An O atom (neighbours Ga at 1.85 Å (which has 4 O), In at 2.14 Å (5 O), In at 2.32 Å (6 O), In at 2.33 Å (6 O)) in amorphous indium-gallium oxide (2:1 In:Ga) (quenched sample no. 6, free of defects) was studied in DFT-r2SCAN (remark: not checked against measurements; a learned potential made the glass), where its ΔEB(O 1s, initial state) with respect to the pristine-film O average equals 0.14 eV.
Within DFT-r2SCAN, an O atom (bonded to 1 Ga and 2 Zn; 3.82 Å from the defect) at an O vacancy (charge +2; the missing O was bonded to 4 Zn; nearest metals Zn at 2.2 Å, Zn at 2.5 Å, Zn at 2.6 Å, Ga at 3.3 Å and Ga at 3.6 Å) in amorphous phase of In-Ga-Zn-O with 1:1:2 cation stoichiometry (remark: not checked against measurements; a learned potential made the glass; without the cell's charged background, about 0.2 eV higher per unit of positive charge; with the core hole its sign may differ) is found to have a ΔEB(O 1s, initial state) with respect to the pristine-film O average of -0.68 eV and a ΔEB(O 1s, initial state) with respect to the same site in the defect-free cell of 0.04 eV.
An O atom (bonded to 3 Ga; 2.82 Å from the defect) at an O vacancy holding one H (charge -1; as H on metal; the missing O was bonded to 3 Ga; nearest metals Ga at 1.8 Å, Ga at 1.8 Å, Ga at 2.6 Å, Ga at 3.4 Å and Ga at 3.5 Å) in amorphous indium-gallium oxide (1:5 In:Ga) was studied in DFT-r2SCAN (remark: not checked against measurements; a learned potential made the glass; metals trap two of the electrons, and in HSE06 such forms are almost never as stable as charge +1; includes a lasting rearrangement of the glass; without the cell's charged background, about 0.2 eV higher per unit of positive charge; with the core hole its sign may differ), where its ΔEB(O 1s, initial state) with respect to the pristine-film O average equals 0.35 eV and its ΔEB(O 1s, initial state) with respect to the same site in the defect-free cell equals 0.03 eV.
An O atom (bonded to 2 In and 1 Ga; 3.42 Å from the defect) at an O vacancy (charge +2; the missing O was bonded to 3 In and 1 Ga; nearest metals In at 2.0 Å, In at 2.2 Å, Ga at 2.4 Å, In at 2.8 Å and Zn at 3.6 Å) in amorphous InGaZnO4 with a low mass density of 4.75 g cm⁻³ was studied in DFT-r2SCAN (remark: not checked against measurements; a learned potential made the glass; includes a lasting rearrangement of the glass; without the cell's charged background, about 0.2 eV higher per unit of positive charge; with the core hole its sign may differ), where its ΔEB(O 1s, initial state) with respect to the pristine-film O average equals 0.24 eV and its ΔEB(O 1s, initial state) with respect to the same site in the defect-free cell equals 0.41 eV.
Within DFT-r2SCAN, an O atom (bonded to 2 In and 1 Zn; 3.73 Å from the defect) at interstitial H (charge -1; as a hydroxyl; nearest metals In at 2.6 Å, Zn at 2.6 Å, Zn at 2.6 Å, In at 2.7 Å and In at 2.8 Å) in amorphous phase of In-Ga-Zn-O with 2:1:2 cation stoichiometry (remark: not checked against measurements; a learned potential made the glass; it may ionize in a larger cell; metals trap two of the electrons, and in HSE06 such forms are almost never as stable as charge +1; without the cell's charged background, about 0.2 eV higher per unit of positive charge; with the core hole its sign may differ) is found to have a ΔEB(O 1s, initial state) with respect to the pristine-film O average of -0.36 eV and a ΔEB(O 1s, initial state) with respect to the same site in the defect-free cell of -0.06 eV.
An O atom (bonded to 1 In and 2 Ga; 3.48 Å from the defect) at interstitial H (charge -1; as a hydroxyl; nearest metals Ga at 2.4 Å, In at 2.7 Å, Ga at 3.0 Å, Ga at 3.3 Å and Ga at 3.4 Å) in amorphous In-Ga-Zn oxide (In:Ga:Zn = 1:4:1) was studied in DFT-r2SCAN (remark: not checked against measurements; a learned potential made the glass; metals trap two of the electrons, and in HSE06 such forms are almost never as stable as charge +1; includes a lasting rearrangement of the glass; without the cell's charged background, about 0.2 eV higher per unit of positive charge; with the core hole its sign may differ), where its ΔEB(O 1s, initial state) with respect to the pristine-film O average equals -0.24 eV and its ΔEB(O 1s, initial state) with respect to the same site in the defect-free cell equals 0.05 eV.
An O atom (neighbours Zn at 2.03 Å (which has 4 O), In at 2.10 Å (5 O), In at 2.11 Å (6 O), In at 2.17 Å (6 O); 3.94 Å from the defect) at an O vacancy with one H 2.7 Å away (charge -1; as H on metal; the missing O was bonded to 1 In and 3 Zn; the metals nearest to the vacant site are Zn at 1.6 Å, Zn at 1.8 Å, In at 2.0 Å, Zn at 2.2 Å and Zn at 3.1 Å) in amorphous In-Ga-Zn oxide (In:Ga:Zn = 5:1:6) was studied in DFT-r2SCAN (remark: not checked against measurements; a learned potential made the glass; it may ionize in a larger cell; metals trap two of the electrons, and in HSE06 such forms are almost never as stable as charge +1; without the cell's charged background, about 0.2 eV higher per unit of positive charge; with the core hole its sign may differ), where its ΔEB(O 1s, initial state) with respect to the pristine-film O average equals -0.20 eV and its ΔEB(O 1s, initial state) with respect to the same site in the defect-free cell equals -0.61 eV.
Within DFT-r2SCAN, an O atom (bonded to 1 In, 1 Ga and 1 Zn; 2.67 Å from the defect) at an O vacancy holding two H (charge +2; as one H on metal and a hydroxyl; the missing O was bonded to 2 Ga and 1 Zn; nearest metals Ga at 1.7 Å, Zn at 2.1 Å, Ga at 2.9 Å, Ga at 3.1 Å and Zn at 3.3 Å) in amorphous In-Ga-Zn oxide (In:Ga:Zn = 1:2:1) (remark: not checked against measurements; a learned potential made the glass; includes a lasting rearrangement of the glass; without the cell's charged background, about 0.2 eV higher per unit of positive charge; with the core hole its sign may differ) is found to have a ΔEB(O 1s, initial state) with respect to the pristine-film O average of 0.07 eV and a ΔEB(O 1s, initial state) with respect to the same site in the defect-free cell of 0.00 eV.
Within DFT-r2SCAN, an O atom (bonded to 2 In and 1 Zn; 2.22 Å from the defect) at an O vacancy (charge +2; the missing O was bonded to 2 In and 2 Zn; nearest metals Zn at 2.1 Å, In at 2.2 Å, In at 2.4 Å, Zn at 3.1 Å and In at 3.8 Å) in amorphous phase of In-Ga-Zn-O with 3:1:1 cation stoichiometry (remark: not checked against measurements; a learned potential made the glass; without the cell's charged background, about 0.2 eV higher per unit of positive charge; with the core hole its sign may differ) is found to have a ΔEB(O 1s, initial state) with respect to the pristine-film O average of 0.41 eV and a ΔEB(O 1s, initial state) with respect to the same site in the defect-free cell of 0.49 eV.
Within DFT-r2SCAN, an O atom (bonded to 3 Ga; 2.91 Å from the defect) at an O vacancy holding one H (charge +1; as H on metal; the missing O was bonded to 3 Ga; nearest metals Ga at 2.0 Å, Ga at 2.0 Å, Ga at 2.2 Å, Ga at 3.1 Å and Ga at 3.3 Å) in amorphous Ga2O3 (remark: not checked against measurements; a learned potential made the glass; without the cell's charged background, about 0.2 eV higher per unit of positive charge; with the core hole its sign may differ) is found to have a ΔEB(O 1s, initial state) with respect to the pristine-film O average of 0.68 eV and a ΔEB(O 1s, initial state) with respect to the same site in the defect-free cell of 0.03 eV.
An O atom (bonded to 3 In and 1 Zn; 3.23 Å from the defect) at an O vacancy (charge +2; the missing O was bonded to 1 In and 3 Zn; nearest metals Zn at 1.8 Å, Zn at 2.0 Å, In at 2.7 Å, Zn at 2.7 Å and In at 3.3 Å) in amorphous indium-zinc oxide (2:1 In:Zn) was studied in DFT-r2SCAN (remark: not checked against measurements; a learned potential made the glass; without the cell's charged background, about 0.2 eV higher per unit of positive charge; with the core hole its sign may differ), where its ΔEB(O 1s, initial state) with respect to the pristine-film O average equals -0.04 eV and its ΔEB(O 1s, initial state) with respect to the same site in the defect-free cell equals 0.09 eV.
Within DFT-r2SCAN, an O atom (bonded to 1 In, 1 Ga and 1 Zn; 3.44 Å from the defect) at interstitial H (charge -1; as a hydroxyl; nearest metals Zn at 2.4 Å, In at 2.7 Å, In at 3.1 Å, Ga at 3.1 Å and Ga at 3.2 Å) in amorphous phase of In-Ga-Zn-O with 4:1:1 cation stoichiometry (remark: not checked against measurements; a learned potential made the glass; it may ionize in a larger cell; metals trap two of the electrons, and in HSE06 such forms are almost never as stable as charge +1; includes a lasting rearrangement of the glass; without the cell's charged background, about 0.2 eV higher per unit of positive charge; with the core hole its sign may differ) is found to have a ΔEB(O 1s, initial state) with respect to the pristine-film O average of 0.50 eV and a ΔEB(O 1s, initial state) with respect to the same site in the defect-free cell of 0.21 eV.
An O atom (bonded to 3 Ga; 3.55 Å from the defect) at interstitial H (charge +1; as a hydroxyl; nearest metals Ga at 2.4 Å, Ga at 2.4 Å, Ga at 2.5 Å, Ga at 2.9 Å and Zn at 3.1 Å) in amorphous gallium-zinc oxide (5:1 Ga:Zn) was studied in DFT-r2SCAN (remark: not checked against measurements; a learned potential made the glass; without the cell's charged background, about 0.2 eV higher per unit of positive charge; with the core hole its sign may differ), where its ΔEB(O 1s, initial state) with respect to the pristine-film O average equals -0.24 eV and its ΔEB(O 1s, initial state) with respect to the same site in the defect-free cell equals -0.03 eV.
Within DFT-r2SCAN, an O atom (bonded to 2 In and 1 Ga; 2.86 Å from the defect) at an O vacancy (charge +2; the missing O was bonded to 3 In; nearest metals In at 2.5 Å, In at 2.6 Å, In at 2.9 Å, Ga at 3.1 Å and In at 3.2 Å) in amorphous indium-gallium oxide (3:1 In:Ga) (remark: not checked against measurements; a learned potential made the glass; includes a lasting rearrangement of the glass; without the cell's charged background, about 0.2 eV higher per unit of positive charge; with the core hole its sign may differ) is found to have a ΔEB(O 1s, initial state) with respect to the pristine-film O average of -0.15 eV and a ΔEB(O 1s, initial state) with respect to the same site in the defect-free cell of 0.20 eV.
An O atom (bonded to 1 In and 2 Ga; 2.77 Å from the defect) at an O vacancy holding two H (charge 0; as two H on metals; the missing O was bonded to 1 In and 2 Ga; nearest metals Ga at 2.0 Å, Ga at 2.2 Å, In at 2.3 Å, Ga at 2.8 Å and Ga at 3.5 Å) in amorphous indium-gallium oxide (1:2 In:Ga) was studied in DFT-r2SCAN (remark: not checked against measurements; a learned potential made the glass; with the core hole its sign may differ), where its ΔEB(O 1s, initial state) with respect to the pristine-film O average equals -0.26 eV and its ΔEB(O 1s, initial state) with respect to the same site in the defect-free cell equals -0.02 eV.
Within DFT-r2SCAN, an O atom (bonded to 3 In and 1 Zn; to 3 In without the defect; 3.67 Å from the defect) at interstitial H (charge +1; as a hydroxyl; nearest metals Zn at 2.5 Å, Zn at 2.5 Å, Zn at 2.6 Å, In at 2.7 Å and In at 3.2 Å) in amorphous In-Ga-Zn oxide (In:Ga:Zn = 2:1:3) (remark: not checked against measurements; a learned potential made the glass; includes a lasting rearrangement of the glass; without the cell's charged background, about 0.2 eV higher per unit of positive charge; with the core hole its sign may differ) is found to have a ΔEB(O 1s, initial state) with respect to the pristine-film O average of 0.23 eV and a ΔEB(O 1s, initial state) with respect to the same site in the defect-free cell of 0.74 eV.
An O atom (bonded to 4 In; 2.80 Å from the defect) at an O vacancy with one H 2.1 Å away (charge -1; as H on metal; the missing O was bonded to 3 In; the metals nearest to the vacant site are In at 1.6 Å, In at 1.8 Å, In at 2.1 Å, In at 3.6 Å and In at 3.8 Å) in amorphous In2O3 was studied in DFT-r2SCAN (remark: not checked against measurements; a learned potential made the glass; it may ionize in a larger cell; metals trap two of the electrons, and in HSE06 such forms are almost never as stable as charge +1; without the cell's charged background, about 0.2 eV higher per unit of positive charge; with the core hole its sign may differ), where its ΔEB(O 1s, initial state) with respect to the pristine-film O average equals 0.11 eV and its ΔEB(O 1s, initial state) with respect to the same site in the defect-free cell equals -0.22 eV.
Within DFT-r2SCAN, an O atom (bonded to 2 Ga and 1 Zn; 3.89 Å from the defect) at an O vacancy (charge 0; the missing O was bonded to 2 Ga and 1 Zn; nearest metals Ga at 1.5 Å, Ga at 1.7 Å, Zn at 2.6 Å, Zn at 3.2 Å and Ga at 3.6 Å) in amorphous Ga-Zn oxide (Ga:Zn = 2:1) (remark: not checked against measurements; a learned potential made the glass; with the core hole its sign may differ) is found to have a ΔEB(O 1s, initial state) with respect to the pristine-film O average of -0.19 eV and a ΔEB(O 1s, initial state) with respect to the same site in the defect-free cell of -0.05 eV.
An O atom (neighbours Ga at 1.87 Å (which has 4 O), Zn at 1.90 Å (3 O), Zn at 1.97 Å (4 O), Zn at 2.15 Å (4 O); 2.75 Å from the defect) at an O vacancy (charge +2; the missing O was bonded to 4 Zn; nearest metals Zn at 2.3 Å, Zn at 2.5 Å, Zn at 2.7 Å, Zn at 2.7 Å and Ga at 3.3 Å) in amorphous Ga-Zn oxide (Ga:Zn = 1:1) was studied in DFT-r2SCAN (remark: not checked against measurements; a learned potential made the glass; without the cell's charged background, about 0.2 eV higher per unit of positive charge; with the core hole its sign may differ), where its ΔEB(O 1s, initial state) with respect to the pristine-film O average equals 0.74 eV and its ΔEB(O 1s, initial state) with respect to the same site in the defect-free cell equals 0.82 eV.
Within DFT-r2SCAN, an O atom (bonded to 1 In and 3 Zn; 3.64 Å from the defect) at an O vacancy (charge 0; the missing O was bonded to 1 In and 3 Zn; nearest metals Zn at 1.5 Å, Zn at 2.0 Å, Zn at 2.4 Å, In at 2.5 Å and Zn at 3.1 Å) in amorphous In-Zn oxide (In:Zn = 1:5) (remark: not checked against measurements; a learned potential made the glass; with the core hole its sign may differ) is found to have a ΔEB(O 1s, initial state) with respect to the pristine-film O average of -0.01 eV and a ΔEB(O 1s, initial state) with respect to the same site in the defect-free cell of 0.11 eV.
Within DFT-r2SCAN, an O atom (bonded to 1 Ga and 3 Zn; 2.93 Å from the defect) at an O vacancy holding one H (charge +1; as H on metal; the missing O was bonded to 1 Ga and 3 Zn; nearest metals Zn at 1.8 Å, Zn at 1.9 Å, Zn at 2.8 Å, Ga at 3.0 Å and Zn at 3.2 Å) in amorphous gallium-zinc oxide (1:2 Ga:Zn) (remark: not checked against measurements; a learned potential made the glass; includes a lasting rearrangement of the glass; without the cell's charged background, about 0.2 eV higher per unit of positive charge; with the core hole its sign may differ) is found to have a ΔEB(O 1s, initial state) with respect to the pristine-film O average of 0.33 eV and a ΔEB(O 1s, initial state) with respect to the same site in the defect-free cell of 0.19 eV.
Within DFT-r2SCAN, an O atom (bonded to 3 In; 3.59 Å from the defect) at an O vacancy (charge 0; the missing O was bonded to 2 In and 2 Zn; nearest metals In at 1.5 Å, Zn at 1.9 Å, Zn at 2.4 Å, In at 2.5 Å and Zn at 2.9 Å) in amorphous indium-zinc oxide (1:2 In:Zn) (remark: not checked against measurements; a learned potential made the glass; includes a lasting rearrangement of the glass; with the core hole its sign may differ) is found to have a ΔEB(O 1s, initial state) with respect to the pristine-film O average of -0.39 eV and a ΔEB(O 1s, initial state) with respect to the same site in the defect-free cell of 0.09 eV.
Within DFT-r2SCAN, an O atom (bonded to 3 In and 1 Ga; 3.22 Å from the defect) at an O vacancy holding two H (charge +2; as one H on metal and a hydroxyl; the missing O was bonded to 1 In and 2 Zn; nearest metals Zn at 1.9 Å, Zn at 2.0 Å, In at 2.1 Å, In at 3.3 Å and Ga at 3.4 Å) in amorphous In-Ga-Zn oxide (In:Ga:Zn = 3:1:2) (remark: not checked against measurements; a learned potential made the glass; without the cell's charged background, about 0.2 eV higher per unit of positive charge; with the core hole its sign may differ) is found to have a ΔEB(O 1s, initial state) with respect to the pristine-film O average of 0.99 eV and a ΔEB(O 1s, initial state) with respect to the same site in the defect-free cell of 0.18 eV.
Within DFT-r2SCAN, an O atom (bonded to 2 Ga and 1 Zn; 2.93 Å from the defect) at interstitial H (charge +1; as a hydroxyl; nearest metals Ga at 2.4 Å, In at 2.6 Å, Ga at 2.7 Å, Zn at 2.9 Å and Ga at 3.2 Å) in amorphous In-Ga-Zn oxide (In:Ga:Zn = 1:3:2) (remark: not checked against measurements; a learned potential made the glass; without the cell's charged background, about 0.2 eV higher per unit of positive charge; with the core hole its sign may differ) is found to have a ΔEB(O 1s, initial state) with respect to the pristine-film O average of 0.14 eV and a ΔEB(O 1s, initial state) with respect to the same site in the defect-free cell of 0.06 eV.